Computed values

formula  method  result
vapor-phase conversion of Nb(CH3)3Cl2 to Nb(N(CH3)2)(CH3)2Cl2 by ligand exchange with SiH3N(CH3)2 (byproduct SiH3CH3)  ωB97X-D3(BJ)  bond length r(Nb–C) (reactant 1, reacting bond) 2.13 angstrom; Nb–C Mayer bond order in the first reactant (reacting bond) 1.13; Nb partial charge in the first reactant (Hirshfeld scheme) 0.79 e; bond distance d(Si–N) (reactant 2, reacting bond) 1.72 angstrom; Si-N Mayer BO (reacting bond, reactant 2) 1.11; q_Hirshfeld(Si) in reactant 2 0.34 e
insertion Nb(CH3)3Cl2(g) + SiF2(g) → Nb(SiF2CH3)(CH3)2Cl2(g)  ωB97X-D3(BJ)  r(Nb···C) in the product (cleaved bond) 3.58 angstrom; MBO of the broken Nb–C bond in the product 0.03; new Nb–Si bond length in the product 2.54 angstrom; Mayer bond order (MBO) of the newly formed Nb–Si bond in the product 0.95; new Si–C bond length in the product 1.86 angstrom; Mayer bond order (MBO) of the newly formed Si–C bond in the product 1.15